{"formula": "GaScAgYO5(10-10) surface", "sg": "P31m", "xc": "DFT (r2SCAN)", "specific surface energy [J m-2]": 1.1}